First-principles data

[HISS] a Si dangling bond (backed by two O and one Si) with added H near the interface of SiO2 on Si(110), 1.4 Å into the amorphous SiO2 from interface 1 (remark: one site in one model; a lower structure may be missing; the same calculation in HSE06 missed its lab check): H binding energy at fixed charge state q = 0 (free-atom reference, positive = bound) = 3.89 eV, Eb vs. free H atom (EF = EV of Si, positive if bound) = 3.12 eV, H detachment energy to a free atom (electron chemical potential at Si midgap, positive if bound) = 3.82 eV, binding energy referenced to a single H atom in vacuum (n-type limit with EF at the Si CBM, positive for exothermic binding) = 3.89 eV
[HISS] O vacancy with added H near the amorphous SiO₂/amorphous InGaZnO₄ interface (model 2), 3.4 Å into the amorphous InGaZnO4 from interface 2 (remark: one site in one model; the passivant doesn't stay bonded at the defect; includes a wider rearrangement of the stack; not checked against measurements): H binding energy at fixed charge state q = +1 (free-atom reference, positive = bound) = 3.71 eV, binding energy with respect to atomic H (positive = exothermic binding) at EF = EC of amorphous InGaZnO₄ = 2.84 eV
[HSE06] Fe_In-H complex near the amorphous Al₂O₃/bixbyite In₂O₃(001) interface, 3.7 Å into the bixbyite In2O3 from interface 1 (remark: one site in one model; not checked against measurements): H binding energy at fixed charge state q = +1 (free-atom reference, positive = bound) = 4.60 eV, H binding energy at fixed charge state q = 0 (free-atom reference, positive = bound) = 2.37 eV, binding energy with respect to free atomic hydrogen (positive if bound) for EF at the valence band edge of bixbyite-type In₂O₃ = 4.60 eV, binding energy relative to an isolated H atom with the Fermi level at midgap of bixbyite In₂O₃ (positive = bound) = 3.83 eV, binding energy relative to an isolated H atom with the Fermi level at the conduction band minimum of bixbyite In₂O₃ (positive = bound) = 2.53 eV
[r2SCAN] V_In + H near the interface of a-Al₂O₃ on a-In₃GaZn₂O₈, 2.3 Å into the amorphous In3GaZn2O8 from interface 1 (remark: one site in one model; includes a wider rearrangement of the stack; the defect moves or rebonds away from this site; not checked against measurements): H binding energy at fixed charge state q = +2 (free-atom reference, positive = bound) = 4.46 eV, H binding energy at fixed charge state q = -2 (free-atom reference, positive = bound) = 4.66 eV, binding energy with respect to atomic H (positive = exothermic binding) at EF = EC of amorphous In₃GaZn₂O₈ = 4.45 eV
[HSE06] C dangling bond (backed by three Si, a C adatom over a second-layer C) with added H near the interface of SiO2 on the polar faces of 4H-SiC (model 2), 0.4 Å into the amorphous SiO2 from interface 1, the Si face, (0001), of 4H-SiC against SiO2 (remark: one site in one model; a lower structure may be missing; this method missed its lab check): H binding energy at fixed charge state q = 0 (free-atom reference, positive = bound) = 4.68 eV, H binding energy relative to the gas-phase atom (positive when bound, EF midway between the VBM and CBM of 4H-SiC) = 3.72 eV, binding energy with respect to free atomic hydrogen for a Fermi level at the 4H-SiC conduction-band edge (positive means favourable) = 4.68 eV
[HISS] V_O + H near the interface of a-Al₂O₃ on a-InGa₃Zn₂O₈, 0.4 Å into the amorphous Al2O3 from interface 2 (remark: one site in one model; includes a wider rearrangement of the stack; a lower structure may be missing; not checked against measurements): binding energy with respect to atomic H (positive = exothermic binding) at EF = EC of amorphous InGa₃Zn₂O₈ = 2.75 eV